Calculated properties

HSE06 gives Lu on Hf's site next to Ti on Hf's site in monoclinic HfO2 [P21/c] (charge 0, spin 1/2, about C1 symmetry, nucleus: Lu with 7 O at 2.14 to 2.33 Å, part of the defect, 3.91 Å from the atom with the most spin) (remark: the isotropic part lacks core polarization) a principal ¹⁷⁵Lu hyperfine coupling smallest in magnitude of -3.34 MHz, a principal ¹⁷⁵Lu hyperfine value (middle in size) of -3.85 MHz and a principal ¹⁷⁵Lu hyperfine value (largest in size) of -3.87 MHz.